{"compound": "SrYAuSe₃", "system": "(010) thin film, ca. 8 Å thick, in the ordered crystal's own setting", "method": "DFT (r2SCAN)", "computed direct band gap [eV]": 2.220}
{"compound": "hexagonal Hf₂IrAl₃", "space_group": "P6₃/mmc", "system": "(101̄0) facet, t_film = 13.5 Å", "method": "DFT (LDA)", "work function Φ [eV]": 3.68}
{"compound": "monoclinic Al₅N₃As₂", "space_group": "C2", "method": "PET-MAD-S 1.6 (machine-learned potential)", "ΔHf [eV per atom]": -0.93}
{"compound": "rhombohedral Ta₂Ti₃C₅", "space_group": "R3̄m", "system": "neutral vacant C site (VC) (next to 6 Ti), 40 atoms per supercell, pure elements as reference", "method": "DFT-PBEsol", "formation enthalpy [eV]": 0.80}
{"compound": "Sc2SiSe", "space_group": "R-3m", "system": "(11-20) surface, 5.7 Å film", "method": "hybrid DFT (HSE06)", "remark": "doubtful: it includes the strain energy of another functional's geometry", "surface formation energy [J m-2]": 1.48}
{"compound": "rhombohedral Mg₄PdAu₂", "space_group": "R3̄m", "system": "(0001) facet, t_film = 14.6 Å", "method": "SOGGA", "DOS within ~0.2 eV of EF [states/eV per atom]": 0.372}
{"compound": "orthorhombic YbPd₂Si", "space_group": "Pnma", "system": "(010) facet, t_film = 6.9 Å", "method": "hybrid DFT (HSE06)", "remark": "doubtful: it includes the strain energy of another functional's geometry", "surface formation energy [J m-2]": 1.29}
{"compound": "orthorhombic ZrMoO₄", "space_group": "Cmmm", "system": "(100) facet, t_film = 10.0 Å", "method": "hybrid DFT (HSE06)", "work function Φ [eV]": 5.06}
{"compound": "tetragonal MgV₂O₄", "space_group": "I4₁/amd", "method": "DFT (r2SCAN)", "unit-cell parameter a [angstrom]": 5.855, "unit cell dimension c [angstrom]": 8.584}
{"compound": "Ag2HgGeS2Te2", "space_group": "Fmm2", "system": "(110) surface, 15.0 Å film", "method": "DFT-PBEsol", "electron affinity χ [eV]": 4.45}
{"compound": "monoclinic Ga₇P₂As₂Sb₃", "space_group": "Cm", "system": "Sb-site Ge (GeSb) (site 1 of 3), 1 of 9 replaced", "method": "PET-OMAD-S (machine-learned potential)", "substitution energy [eV]": 0.28}
{"compound": "hexagonal SrAgIn", "space_group": "P6̄2m", "system": "(101̄0) facet, t_film = 6.7 Å", "method": "DFT (r2SCAN)", "average nearest-neighbour interatomic distance [angstrom]": 2.987, "film thickness (nucleus to nucleus) [angstrom]": 5.454, "shortest nearest-neighbor distance [angstrom]": 2.905}
{"compound": "ThSi2-type YSi2", "space_group": "I41/amd", "method": "PBEsol+SOC", "DOS within ~0.4 eV of EF [states/eV per atom]": 0.445}
{"compound": "tetragonal TaCu₂Al", "space_group": "P4/mmm", "system": "(110) facet, t_film = 10.1 Å", "method": "TM", "work function Φ [eV]": 4.43}
{"compound": "InGaSeTe", "space_group": "R3m", "system": "neutral Ga vacancy (next to 1 In and 3 Se), 32-atom cell, from the pure elements", "method": "PET-OMat-S+D3(BJ) (machine-learned potential)", "formation enthalpy [eV]": 1.84}
{"compound": "tetragonal CrPO₅", "space_group": "P4/n", "method": "hybrid DFT (HSE06)", "remark": "doubtful: it includes the strain energy of another functional's geometry", "ΔHf [eV per atom]": -1.93}
{"compound": "monoclinic ordered Sc₂S₀.₅Se₂.₅", "space_group": "C2/m", "system": "neutral S antisite on the Se site (SSe) (site 1 of 3), 30-atom host supercell", "method": "hybrid DFT (HSE06)", "DOS within ~0.4 eV of EF [states/eV per atom]": 0.027}
{"compound": "trigonal Ba₃Au₂Zn₂P₄", "space_group": "P3̄m1", "system": "Zn-site Hg (HgZn), 1 of 8 replaced", "method": "optPBE-vdW", "remark": "doubtful: it includes the strain energy of another functional's geometry", "substitution energy [eV]": 0.78}
{"compound": "GeTiTe₃", "system": "freestanding sheet", "method": "optB86b-vdW", "DOS within ~0.4 eV of EF [states/eV per atom]": 0.657, "near-EF spin polarization [%]": 38.28, "largest atomic spin magnetic moment [Bohr magnetons]": 0.433}
{"compound": "rhombohedral ScInSe₂", "space_group": "R3̄m", "system": "(112̄0) facet, t_film = 9.6 Å", "method": "DFT-PBEsol", "valence band maximum below the vacuum level [eV]": 3.96}
{"compound": "orthorhombic Mg₅In₆Al", "space_group": "Immm", "system": "neutral Mg antisite on the In site (MgIn) (next to 1 Al, 4 In and 7 Mg), 36 atoms per supercell, pure elements as reference", "method": "PBEsol+D3(BJ)", "remark": "doubtful: it includes the strain energy of another functional's geometry", "formation enthalpy [eV]": 0.08}
{"compound": "monoclinic Mo₂As₃", "space_group": "P2₁/m", "method": "DFT (r2SCAN)", "ΔHf [eV per atom]": -0.24}
{"compound": "Ba2MgSn6", "space_group": "P-3m1", "system": "(10-10) surface, 6.0 Å film", "method": "hybrid DFT (HSE06)", "work function Φ [eV]": 3.18}
{"compound": "monoclinic NbMo₃S₆Se₂", "space_group": "Pm", "method": "DFT (r2SCAN)", "DOS within ~0.4 eV of EF [states/eV per atom]": 0.306}